Calculated properties

Task: estimate the PBEsol result for the point defect K_{C} in 4H-silicon carbide (hexagonal C position in the 4H lattice, charge q = +1, 2 unpaired e⁻) (remark: from a small supercell, whose images affect the defect strongly).
Answer: distance between K and its 4 nearest Si neighbours 2.63 angstrom